First-principles data

| Compound | Space group | Case | Theory | Remark | Result |
|---|---|---|---|---|---|
| a free-standing (100) film of 6 cation layers cut from antipolar orthorhombic (Pbca) ZrO2 | - | indexed on a 10.1 × 5.3 × 5.1 Å cell, with 1 × (O replaced by 2 F) on each face per 27 Å² cell | HSE06 on r2SCAN+rVV10 geometries | this method missed its lab check; the k-mesh can miss a band edge | ionisation energy (from the bulk band edge, mean of both faces) 9.85 eV |
| a-InGaZnO₄ (cooling rate 270 K/ps) | - | O atom (bonded to 2 Ga and 2 Zn; 3.20 Å from the defect) at an O vacancy holding two H (charge 0; as two H on metals; the missing O was bonded to 1 In, 1 Ga and 2 Zn; nearest metals Ga at 1.8 Å, Zn at 2.0 Å, In at 2.2 Å, Zn at 2.3 Å and In at 3.6 Å) | r²SCAN | not checked against measurements; a learned potential made the glass; with the core hole its sign may differ | initial-state O 1s binding-energy shift (relative to its element's mean in the defect-free film) 0.23 eV; initial-state O 1s binding-energy shift (relative to the same atom without the defect) -0.01 eV |
| dissociation of adsorbed AlBrCl₃ into AlCl₃* and Br* on Al-terminated Al₃Ta(110) | - | - | optB88-vdW//rev-vdW-DF2 | the same calculation in rev-vdW-DF2 missed its lab check | activation barrier from the adsorbed reactant 0.01 eV |
| cubic Si | #227 | fully relaxed (001)[100] shear deformation | RPBE | - | true shear stress (at 1.4% shear strain) 1.04 GPa; true shear stress (at 3.5% shear strain) 2.60 GPa; true shear stress (at 7% shear strain) 5.17 GPa; true shear stress (at 10.5% shear strain) 7.51 GPa; true shear stress (at 14% shear strain) 9.41 GPa; true shear stress (at 17.5% shear strain) 11.1 GPa |
| Zr-substituted wurtzite Al₀.₇₅Sc₀.₂₅N (cation-site fraction 6.25%) with compensating cation vacancies (cation-site fraction 2.08%) | - | (0001) film, biaxial strain ε = -2%, one quasi-random cation arrangement in an Al₃₂Sc₁₂Zr₃N₄₈ cell | LDA | not checked against measurements | longitudinal sound speed along c at open circuit 8.69 km/s |
| the reaction Al(acac)Cl2* → Al(acac)Cl* + Cl* on Al/Ni-terminated NiAl(110) | - | acac: acetylacetonate | harmonic transition-state theory on optB88-vdW//rev-vdW-DF2 | the same calculation in rev-vdW-DF2 missed its lab check on barriers | log10 of the forward rate constant in s⁻¹ (200 °C) 12.8; log10 of the forward rate constant in s⁻¹ (300 °C) 12.8; log10 of the forward rate constant in s⁻¹ (400 °C) 12.8; log10 of the backward rate constant in s⁻¹ (300 °C, per site at unit coverages) 11.7; log10 of the reaction probability per collision from the gas (300 °C) 0.0 |
| tBuCOOH adsorbed on amorphous SiO2 with 4.1 Si-CH3 per nm² | - | molecular adsorption, coverage 0.69 nm⁻² | r2SCAN+rVV10 | not checked against measurements; one small patch, and a learned potential made the glass; at best metastable, as a reacted form is lower in r2SCAN+rVV10 | adsorption energy (negative if bound) -0.60 eV |
| unsupported 6-cation-layer HfO₂ (-111) slab cleaved from the monoclinic P21/c phase | - | 2×1 cell, bare, doped with 1 Si for Hf per 87 Å² cell, dopants in the second cation layer | r2SCAN on r2SCAN+rVV10 geometries | not checked against measurements | solution energy (taking up α-cristobalite and giving off monoclinic HfO2) 2.282 eV per Si; change on doping in the vacuum-level step (face near the dopants minus far face) -0.05 eV |
| the gas-phase reaction GeCl3(O2CH) → GeCl3 + O2CH | - | - | ωB97M-V//PBE0-D3(BJ) | not checked against measurements | bond dissociation enthalpy at 298 K 370.7 kJ/mol; Gibbs energy of reaction at 298 K and 1 bar 317 kJ/mol; Gibbs energy of reaction at 500 K and 1 bar 280 kJ/mol; Gibbs energy of reaction at 700 K and 1 bar 243 kJ/mol |
| gas-phase dissociative ionization e⁻ + Mo(C2Me2)(CO)4 → Mo(CO)4 + MeC≡CMe⁺ + 2 e⁻ | - | C2Me2: 2-butyne | r2SCAN-D4//ωB97X-D3(BJ) | not checked against measurements | thermochemical threshold energy at 0 K 10.75 eV |
| gas-phase reaction e + AlH₂(NCO) → NCO⁺ + AlH₂ + 2e | - | - | CCSD(T)//ωB97X-D3(BJ) | not checked against measurements | thermochemical threshold energy at 0 K 17.04 eV |
| (0001) surface of β-Si₃N₄ with NH₂ and NH coverages of 6.0 and 6.0 nm⁻² | - | surface N atom (bonded to 2 H and Si, and to Al of the adsorbate; donating an H bond to N; level with the adsorbate-free surface's top heavy atom; one of 2 alike) beside the adsorbed product of the step N-AlMe2* + NH3 → N-AlMe(NH2)* + CH4 (earlier: AlMe3 monomer binds at N-H and loses Me as CH4), θ = 0.67 nm⁻² | HSE06 ΔSCF on r2SCAN+rVV10 geometries | its lab check passed, but had no case like this; the product may have lower forms | core-level N 1s binding energy (from the vacuum level of the adsorbate-free surface, calibrated to one measured line) 402.85 eV; core-level N 1s binding-energy shift (relative to the substrate's own line) 2.41 eV |
| polar o-phase (Pca21) HfO₂ (111) film with 5 layers of metal ions and vacuum on both sides | - | P ∥ c, 1 × (O → 2 Cl) per face, 45 Å² cell | r2SCAN+rVV10 | not checked against measurements | effective coordination number in cation layer 1 (counted from the polarization's positive face) 5.8; effective coordination number in cation layer 2 (counted from the polarization's positive face) 6.4; effective coordination number in cation layer 3 (counted from the polarization's positive face) 6.5; effective coordination number in cation layer 4 (counted from the polarization's positive face) 6.4; effective coordination number in cation layer 5 (counted from the polarization's positive face) 5.7 |
| gaseous In(PH3) | - | name: (phosphine)indium | r2SCAN-D4//ωB97X-D3(BJ) | not checked against measurements | vertical ionization energy 5.43 eV; adiabatic ionization energy 5.35 eV; vertical electron affinity 0.41 eV; adiabatic electron affinity 0.52 eV; anion vertical detachment energy 0.51 eV |
| octafluorocyclobutane adsorbed on TiN(111), with a full layer of NH in the places of the next N | - | molecular adsorption, coverage 1.08 nm⁻² | vdW-DF2 | not checked against measurements; an idealized termination | adsorption energy (negative if bound) -0.35 eV |
| an α-In2Se3-type monolayer of In2Se3 | - | at -1% biaxial strain, in a form that is polar, but stacked as AbBaC, on the polar form's lattice | GGA-PBEsol | not checked against measurements | energy relative to the polar form 10.93 meV per 5-atom cell |
| gaseous GeOBr2 | - | name: dibromooxogermanium | ωB97X-D3(BJ) | - | zero-point energy 0.134 eV |
| polar orthorhombic (Pca21) ZrO2 with Ge on 6.25% of the cation sites | - | (001) film at -2% biaxial strain, one quasi-random Zr30Ge2O64 cell, uniform polarization reversal through the tetragonal structure | r2SCAN+rVV10 | - | mean travel of the anions relative to the cations 0.527 Å; effective charge of an anion over its travel -2.01 e |
| the aqueous cleavage of the In-N bond of In(OH)F(H2O)-NHIn(OH)2(H2O) (a cluster model of InN) by HCl | - | 3 further explicit waters, etchant at 1 mol/L, its parts already together, a path on which the metal first binds the new group | LC-ωPBE-D3(BJ)/SMD//B3LYP-D4 | this method missed its lab check; the change with temperature is unreliable; the metal has fewer neighbors than in many solids, so may react far more easily than its film; the metal may hold too few waters; ωB97M-V's barriers on metals are below measured ones; forms with a further bridge, which can be much lower, were left out | log10 of the Eyring rate per bond in s⁻¹ (80 °C, 1 mol/L of preassociated etchant) 2.1 |
| a-Ga-Zn-O (cation ratio Ga:Zn = 1:1) | - | O atom (bonded to 1 Ga and 2 Zn; 3.11 Å from the defect) at an O vacancy holding one H (charge -1; as H on metal; the missing O was bonded to 2 Ga and 2 Zn; nearest metals Ga at 1.3 Å, Zn at 1.8 Å, Zn at 2.1 Å, Zn at 3.2 Å and Zn at 3.4 Å) | r²SCAN | not checked against measurements; a learned potential made the glass; metals trap two of the electrons, and in HSE06 such forms are almost never as stable as charge +1; without the cell's charged background, about 0.2 eV higher per unit of positive charge; with the core hole its sign may differ | initial-state O 1s binding-energy shift (relative to its element's mean in the defect-free film) -0.47 eV; initial-state O 1s binding-energy shift (relative to the same atom without the defect) 0.07 eV |
| Al2O3 on Al0.25Ga0.75N(0001) | - | Ga atom (bonded to 3 N at 1.87 Å; 2.4 Å from the defect's centre; 5.9 Å into the Al0.25Ga0.75N from the interface at the Ga face (0001) of Al0.25Ga0.75N) at an N vacancy (charge +3; 6.1 Å into the Al0.25Ga0.75N from the interface at the N face (000-1) of Al0.25Ga0.75N) in a stack | HSE06 | one small model of the interface; the glass has partly ordered | intrinsic-atomic-orbital (IAO) charge of Ga (ground state) 0.89 e |
| a-Al₂O₃/a-In₃GaZn₂O₈ interface with a nearby oxygen vacancy | - | 2.6 Å into the amorphous In3GaZn2O8 from interface 1, total charge +1, reaction: H in the O vacancy → the vacancy + H on a nearby anion | HSE06 | one path at one site in one model; an end point may not be fully relaxed; more than one step, with one saddle converged; the products have a lower arrangement; not checked against measurements | reverse barrier 1.34 eV |
| hexagonal SiC | #186 | Cu interstitial at a 3SSF(5,3) on (0001), 4H, Zhdanov sequence towards the Si face, q = +1 | PBEsol on rescaled r2SCAN geometries (VASP) | not checked against measurements; uncertain by about 0.01 eV from the potential step across the fault | segregation energy (on the lowest site in or beside the fault, negative if bound, from the side of the polar fault on which the guest's energy is lower) 0.042 eV |
| a-In-Zn-O (cation ratio In:Zn = 1:1) | - | O atom (neighbours In at 2.05 Å (which has 4 O), Zn at 2.10 Å (4 O), Zn at 2.11 Å (4 O), In at 2.19 Å (5 O); 2.87 Å from the defect) at an O vacancy (charge +1; the missing O was bonded to 4 In; nearest metals In at 2.1 Å, In at 2.3 Å, In at 2.4 Å, In at 2.4 Å and Zn at 3.3 Å) | HSE06 on r2SCAN geometries | a learned potential made the glass; it may ionize in a larger cell; this form is never the stable one in HSE06 | net s spin on the atom (in its PAW sphere) 0.004 electrons; net p spin on the atom (in its PAW sphere) 0.030 electrons |